Computed values

Within GGA-PBE, Ga$_2$NP (R3m) (keeping the Al$_2$NP lattice) is found to have a density of states within about 0.2 eV of the Fermi level of 0.076 states/eV per atom.

Within SCAN, LuY (P$\bar{6}$m2) is found to have a density of states within about 0.2 eV of the Fermi level of 1.591 states/eV per atom and a mean Fermi velocity of 3.308 10⁵ m/s.

Within DFT-LDA, MoPAs (Cmc2$_1$) is found to have a density of states within about 0.2 eV of the Fermi level of 0.178 states/eV per atom.

ordered W$_{0.5}$Mo$_{0.5}$ (Cmmm) was studied in GGA-PBEsol, where its density of states within about 0.2 eV of the Fermi level equals 0.528 states/eV per atom and its mean Fermi velocity equals 7.970 10⁵ m/s.

Within GGA-PBE, Ti (Im-3m) is found to have a density of states within about 0.2 eV of the Fermi level of 2.321 states/eV per atom and a mean Fermi velocity of 2.957 10⁵ m/s.

Al$_4$NbRu$_5$ (P4/m) was studied in GGA-PBEsol, where its density of states within about 0.2 eV of the Fermi level equals 0.568 states/eV per atom.

Within GGA-PBE, Cu$_6$SnSb (Pmm2) is found to have a density of states within about 0.2 eV of the Fermi level of 0.222 states/eV per atom.

Ni$_4$PtGe$_3$ (Pm) (keeping the Ni$_4$SiGe$_3$ lattice) was studied in LAK, where its density of states within about 0.2 eV of the Fermi level equals 0.529 states/eV per atom.

ordered Sn$_{0.125}$Ge$_{0.75}$Si$_{0.125}$ (R3m) (ε$_{biax}$ = +2% in the (11$\bar{2}$0) plane) was studied in r2SCAN meta-GGA, where its density of states within about 0.2 eV of the Fermi level equals 0.020 states/eV per atom.

MoSiC2 (R3m) was studied in optB88-vdW, where its density of states within about 0.2 eV of the Fermi level equals 0.423 states/eV per atom and its mean Fermi velocity equals 3.019 10⁵ m/s.

Hf$_2$NbN$_3$ (P$\bar{3}$m1) was studied in PW91, where its density of states within about 0.2 eV of the Fermi level equals 0.320 states/eV per atom.

Within GGA-PBE, Nb$_3$Sn (Pm$\bar{3}$m) (at p = 3 GPa) is found to have a density of states within about 0.2 eV of the Fermi level of 1.015 states/eV per atom and a mean Fermi velocity of 3.035 10⁵ m/s.

B2 IrAl (Pm$\bar{3}$m) was studied in WC (remark: doubtful), where its density of states within about 0.2 eV of the Fermi level equals 0.269 states/eV per atom.

Within r2SCAN+rVV10, TiMoN$_2$ (R$\bar{3}$m) is found to have a density of states within about 0.2 eV of the Fermi level of 0.510 states/eV per atom and a mean Fermi velocity of 5.537 10⁵ m/s.

TiS (R$\bar{3}$m) was studied in r2SCAN meta-GGA, where its density of states within about 0.2 eV of the Fermi level equals 0.780 states/eV per atom.

Within GGA-PBE, CdCu3O4 (Pm-3m) is found to have a density of states within about 0.2 eV of the Fermi level of 0.708 states/eV per atom.

Within LAK, LaCuGa$_3$ (I$\bar{4}$m2) is found to have a density of states within about 0.2 eV of the Fermi level of 0.246 states/eV per atom.

Within RPBE, NiAl$_2$ (I4/mmm) (ε$_{biax}$ = +0.5% in the (001) plane) is found to have a density of states within about 0.2 eV of the Fermi level of 0.264 states/eV per atom, a mean Fermi velocity of 8.089 10⁵ m/s, an energy relative to the unstrained cell of 0.700 meV/atom and a mean in-plane stress, positive in tension of 1.012 GPa.

Cd$_2$PF (R$\bar{3}$m) was studied in r2SCAN meta-GGA, where its density of states within about 0.2 eV of the Fermi level equals 0.147 states/eV per atom.

Within r2SCAN meta-GGA, WCrGe$_2$Si$_2$ (Amm2) (remark: doubtful) is found to have a density of states within about 0.2 eV of the Fermi level of 0.097 states/eV per atom.

FeTaS4 (P-6m2) (+3% biaxial strain in the (0001) plane) was studied in rev-vdW-DF2, where its density of states within about 0.2 eV of the Fermi level equals 0.700 states/eV per atom, its spin polarisation near the Fermi level equals -18.78 %, its largest spin moment on one atom equals 1.576 μB, its energy relative to the unstrained cell equals 19.46 meV/atom and its mean in-plane stress, positive in tension equals 5.682 GPa.

Within r2SCAN+rVV10, Fe2Co3Ag3 (P4mm) (-0.75% uniaxial strain along [001]) is found to have a density of states within about 0.2 eV of the Fermi level of 0.627 states/eV per atom and a largest spin moment on one atom of 3.136 μB.

CoPt2NiSi2 (R3m) (at 3 GPa) was studied in r2SCAN meta-GGA, where its density of states within about 0.2 eV of the Fermi level equals 0.601 states/eV per atom.

Si4C3Ge (P-43m) was studied in DFT-LDA (remark: doubtful), where its density of states within about 0.2 eV of the Fermi level equals 0.113 states/eV per atom.

Within r2SCAN meta-GGA, TaHfN (P31m) is found to have a density of states within about 0.2 eV of the Fermi level of 0.333 states/eV per atom.

ZrNb$_3$ (P2/m) was studied in r2SCAN meta-GGA, where its density of states within about 0.2 eV of the Fermi level equals 1.400 states/eV per atom and its mean Fermi velocity equals 3.715 10⁵ m/s.

ordered Sn$_{0.5}$Ge$_{0.25}$Si$_{0.25}$ (Pmm2) (+1.5% (001) biaxial strain, out-of-plane dimension fixed) was studied in PBEsol+SOC, where its density of states within about 0.2 eV of the Fermi level equals 0.076 states/eV per atom.

Within r2SCAN meta-GGA, ordered Sn$_{0.25}$Ge$_{0.75}$ (P6$_3$mc) (uniaxial [0001] strain of -3%) is found to have a density of states within about 0.2 eV of the Fermi level of 0.039 states/eV per atom, an energy relative to the unstrained cell of 10.17 meV/atom and a uniaxial stress, positive in tension of -4.100 GPa.

Within r2SCAN meta-GGA, Ni$_3$Zn$_3$Ge$_2$ (Pm) is found to have a density of states within about 0.2 eV of the Fermi level of 0.362 states/eV per atom.

Within GGA-PBE, BiSbO$_2$Te$_2$ (Cmmm) (at p = 4.5 GPa) is found to have a density of states within about 0.2 eV of the Fermi level of 0.331 states/eV per atom.

InAs (P6$_3$/mmc) was studied in GGA-PBEsol, where its density of states within about 0.2 eV of the Fermi level equals 0.395 states/eV per atom, its mean Fermi velocity equals 7.898 10⁵ m/s and its energy relative to the wurtzite structure equals 176.5 meV/atom.

Ni$_3$Cu$_5$ (P2/m) was studied in GGA-PBE (remark: doubtful), where its density of states within about 0.2 eV of the Fermi level equals 0.855 states/eV per atom.